When Re2AlGaSi2 [I-4m2] is calculated with DFT-LDA (remark: doubtful: it includes the strain energy of another functional's geometry), the energy difference ΔE with respect to the P4mm ordered configuration is 2.902 meV atom⁻¹.